Task: estimate the DFT-HSE06 result for a Si dangling bond (backed by two Si and one O) with P in place of the Si near the interface of Al2O3 on Si(001) (0.6 Å into the Si from interface 1, the upper (001) face of Si against Al2O3) (remark: one site in one model; not checked against measurements).
Answer: passivation reaction energy (negative if exothermic) exchanging atoms with black P and Si (Fermi level at mid-gap of Si) -0.24 eV